Computed values

Compound & System & Functional & Remark & Result \\
\hline
H3O⁺-promoted hydrolysis of the Ge–O bond of the SiGe oxide model cluster Ge(OH)3-OSiH3 in water & 6 additional explicit water molecules, 1 M etchant, associative mechanism & ωB97M-V/SMD//B3LYP-D4 & this method missed its lab check; probably too high, as the hydronium must stay beside the bond & electronic energy of the exit-channel complex relative to the separated-reactant asymptote -44.7 kJ/mol \\
substitutional F on the O site in amorphous Ga-Zn-O (Ga:Zn = 1:2) & average of 3 substituted O sites with 2 Ga and 1 Zn neighbors & DFT-HSE06 & a learned potential made the glass; not checked against measurements & O vacancy filling energy relative to ½F2 (q = 0 empty, q = +1 filled, EF at the CBM, negative if exothermic) -4.05 eV; O vacancy filling energy relative to ½F2 (q = +2 empty, q = +1 filled, EF at the CBM, negative if exothermic) -5.17 eV \\